formula & case & theory & remark & net s spin on the atom (in its PAW sphere) [electrons] & net p spin on the atom (in its PAW sphere) [electrons] & net d spin on the atom (in its PAW sphere) [electrons] \\
\hline
amorphous InGaZnO4 & In atom (neighbours O at 2.05, 2.05, 2.06, 2.18 and 2.34 Å; nearest metal Ga at 3.10 Å; 2.48 Å from the defect) at an O vacancy holding one H (charge 0; as H on metal; the missing O was bonded to 2 In and 1 Ga; nearest metals Ga at 2.1 Å, Ga at 2.3 Å, In at 2.5 Å, In at 2.7 Å and In at 3.4 Å) & LAK on r2SCAN geometries & a learned potential made the glass; it may ionize in a larger cell; this form is never the stable one in HSE06 & 0.003 & 0.002 & 0.001 \\
amorphous Ga-Zn oxide (Ga:Zn = 1:1) & Ga atom (neighbours O at 1.84, 1.84, 1.85 and 1.95 Å; H at 1.96 Å; nearest metal Zn at 2.84 Å; 1.96 Å from the defect) at an O vacancy holding one H (charge 0; as H on metal; the missing O was bonded to 1 Ga and 2 Zn; nearest metals Ga at 1.6 Å, Zn at 1.7 Å, Zn at 2.3 Å, Ga at 3.2 Å and Ga at 3.4 Å) & HSE06 on r2SCAN geometries & a learned potential made the glass; this form is never the stable one in HSE06 & -0.001 & 0.001 & 0.003 \\